First-principles data

Calculations on SrAl3Ga (Cmme) with r²SCAN yield a mean density of states in a window of roughly ±0.4 eV centred on E_F of 0.232 states/eV per atom.
With PBEsol, we obtain for HfTi2MoO8 (Cmmm) a mean density of states in a window of roughly ±0.4 eV centred on E_F of 0.330 states/eV per atom and a spin polarization near the Fermi level of 55.99 %.
With r²SCAN, we obtain for orthorhombic nickel germanide (Pnma) a mean density of states in a window of roughly ±0.4 eV centred on E_F of 0.291 states/eV per atom.
Calculations on WMoN2 (P-3m1) with PBEsol (remark: doubtful: the cells may differ in a second way, such as a distortion that only some of them made, so their differences needn't come from the stated change) yield a mean density of states in a window of roughly ±0.4 eV centred on E_F of 0.459 states/eV per atom and an energy relative to the ordered Cm structure of 9.421 meV per atom.